Calculated properties

compound, system, theory, remark, average ICOHP of the Cl-Ge bonds for added Cl coordinated to 1 Ge [eV], mean Cl-Ge bond order (ICOBI) for added Cl bonded to 1 Ge
"Ge(110):H, one H on each top Ge atom, after substituting Cl for 4.4 H per nm²", A = 1.36 nm² per surface cell, r2SCAN+rVV10, from a provisional projection, -6.00, 0.85